Formula; Symmetry; Case; Theory; Density ρ [g/cm^3]; Cohesive energy [eV per atom]; Total density of states (TDOS) at EF [per eV per atom]
B₂Ni₇Ti₃; No. 166; spin-restricted; DFT-r2SCAN; 7.21; 5.29; 1.134
Ni₂SbZr; No. 194; -; DFT-r2SCAN; 8.68; 4.97; 0.71